Computed values

an N dangling bond (backed by two Si) near the interface of SiO2 on Si3N4 (model 2) (at a depth of 5.1 Å in amorphous Si3N4 from interface 1) was studied in TASK (remark: one site in one model; shallow levels aren't counted), where its equilibrium charge state for EF = E_VBM of a-Si3N4 equals 0.00 e and its stable charge state at the CBM of amorphous Si3N4 equals -1 e. Within r²SCAN, N vacancy near the amorphous Al2O3/amorphous Si3N4 interface (distance to interface 2 = 0.2 Å, in a-Si3N4, nearest neighbors 2 × Al, 2 × Si) (remark: one site in one model; shallow levels aren't counted; the defect moves or rebonds away from this site; includes a wider rearrangement of the stack) is found to have an equilibrium charge state for EF = E_VBM of a-Si3N4 of 3 e and a stable charge state at the CBM of amorphous Si3N4 of -1 e.